DFT results

Compound & Symmetry & Case & Functional & Remark & Result \\
\hline
PdFeSb$_4$(010) surface & P2$_1$/c & 9.5 Å film & r2SCAN & - & mean nearest-neighbour (NN) spacing 2.538 Å; z$_{max}$ − z$_{min}$ of the slab's atomic positions 7.591 Å; min. internuclear distance 2.436 Å \\
Sc$_2$Ba$_2$Sb$_2$P & I4/mmm & - & r2SCAN & - & near-Fermi-level density of states (DOS, window half-width ≈ 0.2 eV) 0.829 states/eV per atom \\
GaTi$_3$Zr$_3$Sb$_2$ & P$\bar{6}$2m & Pb replacing Sb (Pb$_{\mathrm{Sb}}$), 1 in 6 & LDA & - & near-Fermi-level density of states (DOS, window half-width ≈ 0.4 eV) 0.699 states/eV per atom \\
Mo$_2$V(001) surface & I4/mmm & 13.8 Å film & HSE06 & - & E$_{vac}$ − E$_F$ 3.91 eV \\
Ba2CaReO6 & I4/m & (100) surface, 11.8 Å film & HSE06 & - & E$_{vac}$ − E$_F$ 2.70 eV \\
Ge2SeTe & Pmc21 & sheet, 2 layers & r²SCAN+rVV10 & doubtful: the cells may differ in a second way, such as a distortion that only some of them made, so their differences needn't come from the stated change & cleavage energy E$_{cl}$ 0.54 J/m2 \\
InPt$_3$(0001) surface & P6$_3$/mmc & 4.6 Å film & PET-OMAD-S (machine-learned potential) & - & specific surface energy 1.30 J/m2 \\
TiPt$_3$TeSe$_7$ & Cm & ultrathin sheet, 2 layers & rVV10 & doubtful & E$_{vac}$ − E$_F$ 5.30 eV \\